| Formula | Space group | Case | Functional | Remark | Relative defect energy ΔE at a cubic (k) site 0.9 Å from the fault mid-plane towards the anion-polar face [eV] | Relative energy of the site with local cubic stacking 1.6 Å from the fault midplane on the cation-face side [eV] |
|---|---|---|---|---|---|---|
| hexagonal silicon carbide (SiC) | P6_3mc, #186 | substitutional Pb on the Si site at the (6,2) double Shockley stacking fault on the (0001) plane, 4H polytype, Zhdanov numbers counted towards the Si face, charge 0, relative to its hexagonal site in the bulk | PBEsol on rescaled r2SCAN geometries (VASP) | not checked against measurements | 0.038 | 0.037 |